Compound & Case & Functional & Remark & E_seg relative to a substitutional site in bulk NiSi (negative if bound) [eV] \\
\hline
substitutional Cl on an Si site at the coincidence interface between Pnma NiSi(010) and Ta-terminated WC-type TaN(0001) & solute occupying the most compressed Si site, one per 1.42 nm², surface cells matched 5:19, rotated by 7.4°, TaN strained 3.5% and -3% & r2SCAN & not checked against measurements; an idealized interface, with no sites tried inside the TaN & 0.76 \\
Al on the Ni site at the Pnma NiSi(010)/bilayer graphene coincidence interface & substituting for Ni 1.9 Å from the interface plane, one solute atom per 1.13 nm², matched at 4:21 surface cells, rotated by 12.6°, graphene strained by 2.4% and 1% & r²SCAN+rVV10 & not checked against measurements; an idealized interface, with no sites tried inside the graphene & -1.81 \\